[PET-MAD-S 1.6 (machine-learned potential)] W-Mo compound W₄Mo₃ [I4/mmm] (remark: without LO-TO splitting): highest zone-center phonon = 223 cm⁻¹
[PET-OMat-S (machine-learned potential)] LaCo2Ge2 [I4/mmm] (remark: without LO-TO splitting): highest zone-center phonon = 271 cm⁻¹
[PET-OMat-S (machine-learned potential)] nickel zinc gallium nitride (Ni₄ZnGaN₂) [P6̄m2] (remark: without LO-TO splitting): highest zone-center phonon = 444 cm⁻¹
[MACE-MPA-0 (machine-learned potential)] iridium nickel germanide (Ir₃NiGe₄) [Pm] (remark: without LO-TO splitting): highest zone-center phonon = 256 cm⁻¹